First-principles data

NbBPb2 in R3m, rhombohedral
functional: PET-OMat-S (machine-learned potential)
remark: doubtful: it relaxed to a cell whose proportions differ from the given one's by over 8%
formation enthalpy: 0.35 eV atom⁻¹

PdCuAuSn in Pmm2, -3.6% biaxial strain in the (100) plane
functional: PBE
electronic DOS in a window of about ±0.2 eV centered on the Fermi energy: 0.354 states/eV per atom
strain energy: 23.68 meV per atom
average in-plane stress (tensile positive): -6.901 GPa

InScN2 in P4/mmm
functional: PBEsol
remark: doubtful
static dielectric constant: 62.6

MgGa2GeN4 in Pmm2, orthorhombic, +1% biaxial strain in the (001) plane
functional: PBEsol
lattice parameter a: 3.216 Å
unit-cell edge length b: 6.549 Å
lattice parameter c: 4.454 Å
ρ_calc: 5.176 g/cm^3
mean nearest-neighbor separation: 1.890 Å
shortest N–X distance (X in the first shell): 1.841 Å

HfTi2NbO8 in Imm2, orthorhombic
functional: r2SCAN+rVV10
electronic DOS in a window of about ±0.4 eV centered on the Fermi energy: 0.349 states/eV per atom
spin polarization near the Fermi level: 61.78 %
highest spin magnetic moment among all atomic sites: 0.353 μ_B

PdReSe4 in P3m1, trigonal, at 1.5 GPa
functional: rev-vdW-DF2
magnetic moment: 0.16 μ_B/atom

ZrWTe8 in P422, tetragonal
functional: optB86b-vdW
electronic DOS in a window of about ±0.2 eV centered on the Fermi energy: 0.276 states/eV per atom

Sn7ZnO8 in Pmm2, -1% biaxial strain in the (001) plane
functional: LDA
calculated smallest direct gap: 1.308 eV